DFT results

Mg2ZrS3O (Cm) was studied in DFT (PBEsol), where its volume equals 20.8 Å³ per atom.

Within HISS, Sr₂TiAlO₆ (#225) is found to have a density of states within about 0.2 eV of the Fermi level of 0.349 states/eV per atom.